{"compound": "AlIn2Se3", "space_group": "P1", "system": "+1.2% uniaxial strain along [010]", "method": "r²SCAN+D3(BJ)", "computed band gap [eV]": 1.31}
{"compound": "Nb2Ru5", "space_group": "R-3m", "method": "HSE06", "computed band gap [eV]": 0.00}